Computed values

We ran transition-state theory on r²SCAN+rVV10 on the reaction Ru(dmbd)(CO)3 → RuC9H10O3* (in which the surface's O-H bond parts; Ru(dmbd)(CO)3 = tricarbonyl(2,3-dimethylbutadiene)ruthenium) on hydroxylated (0001) surface of hexagonal La2O3 with 10.0 OH groups per nm² (in-plane cell area 1.20 nm², pressure of the gas 10 Pa) (remark: this method missed its lab check on sticking probabilities; the product can fall back, so it assumes a further step that takes 1 s; the slab has a lower form; the surface has many forms, and lower ones may exist) and found that its log10 of the net rate per site in s⁻¹ at 150 °C, for this reaction in the absence of competing ones is -1.5, its log10 of the net rate per site in s⁻¹ at 250 °C, for this reaction in the absence of competing ones is -4.4, its log10 of the net rate per site in s⁻¹ at 350 °C, for this reaction in the absence of competing ones is -6.4 and its log10 of the net rate per site in s⁻¹ at 450 °C, for this reaction in the absence of competing ones is -7.8.
When the reaction F* + Hf(NEtMe)4 → NEtMe* + HfF(NEtMe)3 (Hf(NEtMe)4 = tetrakis(ethylmethylamido)hafnium) on a-HfO2 with 6.7 F/nm² (1.19 nm² supercell) is calculated with r²SCAN+rVV10 (remark: not checked against measurements; one patch of a glass that a learned potential made; the slab has a lower form), the reaction energy from the separated reactants to the adsorbed products is -2.54 eV, the reaction energy between isolated reactants and isolated products is -0.35 eV and the by-product desorption energy is 2.19 eV.
When the reaction CoCp(CO)2 → C7H4CoO2* + H* (by C-H scission; CoCp(CO)2 = dicarbonyl(cyclopentadienyl)cobalt) on clean molybdenum (110) surface (in-plane cell area 1.12 nm², pressure of the gas 10 Pa) is calculated with transition-state theory on rev-vdW-DF2//r²SCAN+rVV10 (remark: this method missed its lab check on sticking probabilities; a structure isn't fully relaxed; the adsorbed molecule has a nearly broken bond; with estimated vibrations), the Arrhenius activation energy of the reaction from the adsorbed state at 250 °C is 0.71 eV and the log10 of the forward rate constant from the adsorbed state (s⁻¹) at 250 °C is 6.5.
We ran transition-state theory on rev-vdW-DF2//r²SCAN+rVV10 on H2 adsorbed on amorphous MoO3 with 4.1 OH per nm² (a model of molybdenum's native oxide), carrying the product of O-H* + Ru(dmpd)2 → O-Ru(dmpd)* + Hdmpd (in-plane cell area 1.46 nm², pressure of the gas 10 Pa) (remark: not checked against measurements; one patch of a glass that a learned potential made; the precursor's own reaction is doubtful) and found that its log10(θ) at adsorption-desorption equilibrium for the intact molecule, 250 °C, reactions ignored is -7.9.